Simulation summary

Task: estimate the r2SCAN ΔSCF on r2SCAN+rVV10 geometries result for an Al atom (in C2H5Al; bonded to C, and to 3 O of the surface) of reacted AlEt3 (split into C2H5Al (on O) and 2 × C2H5 (on Al)) on bare α-Al₂O₃ (0001) substrate (adsorbate coverage of 0.73 per nm²) (remark: its lab check passed, but had no case like this; other products may be lower).
Answer: EB(Al 2p3/2) − EB(substrate Al 2p3/2) 0.04 eV, initial-state contribution to the substrate-referenced aluminum 2p3/2 binding-energy shift -0.10 eV and final-state term of ΔEB(Al 2p3/2) relative to the substrate peak 0.14 eV